1. MgHg3O4 in P3m1, trigonal: DFT-PBE (remark: without LO-TO splitting) highest optical phonon frequency at Γ 550 cm^-1